Simulation summary

crystal, space group, theory, result
monoclinic Cd2Sn2SbAs3, "C2, #5", "the study of doping limits (r2SCAN+rVV10, against HSE06's band edges)", depth of the n-type pinning level below the bottom of the conduction band -0.67 eV; p-type doping limit above the VBM -0.06 eV; doping limit (lesser of n-type and p-type) -0.67 eV
cubic ScNi27Si26, "Pm-3m, #221", r²SCAN, magnetic moment per atom 0.0 μ_B/atom
monoclinic Na4AlHfSi2O8(PO4), "Cc, #9", DD-RSH-CAM with spin-orbit coupling, "computed bandgap difference (lowest direct − fundamental, DD-RSH-CAM) 0.00 eV"
perovskite CaNbO3(012) surface, -, GGA-PBEsol, WF 3.0 eV